Calculated properties

With PET-OMAD-S (machine-learned potential), we obtain for Mg3InN [Pm-3m, no. 221] (remark: without LO-TO splitting) an ω_max(Γ) of 418 1/cm.

Calculations on Cs2HgGeS4 [C2] with r2SCAN meta-GGA (remark: without LO-TO splitting) yield an ω_max(Γ) of 407 1/cm.